* ordered Mg₀.₇₅Zn₀.₂₅O (P6̄m2), +1% [112̄0] uniaxial strain: vdW-DF-cx elastic strain energy 0.190 meV atom⁻¹, uniaxial stress (tension positive) 0.551 GPa
* SnAlAgS₄ (I4̄), (001) in-plane biaxial strain of +1.6%, no out-of-plane cell relaxation: DFT-PBEsol elastic strain energy 2.512 meV atom⁻¹, direction-averaged in-plane stress σ_ip (positive for tension) 1.052 GPa